Q: What does optB88-vdW give for Te3MoO12 in R-3?
A: The volume is 13.0 Å³ per atom.

Task: estimate the PET-OMat-S (machine-learned potential) result for MgNiTi2O6 in R3 (at 7.5 GPa).
Answer: volume 10.0 Å³ per atom

Task: estimate the AM05 result for hexagonal CaPPb in P-6m2.
Answer: volume 26.2 Å³ per atom

Task: estimate the DFT (PBE) result for cubic FeMnPd<sub>6</sub> in Fm-3m.
Answer: volume 14.9 Å³ per atom